Simulation summary

formula; space group; method; Poisson's ratio ν_H in the Hill approximation; longitudinal sound velocity v_l (polycrystalline) [km/s]; polycrystalline shear wave velocity [km/s]; Debye temperature Θ_D from the average sound velocity [K]
Nb3Pd; Pm-3n, #223; HSE06; 0.317; 5.824; 3.017; 389.9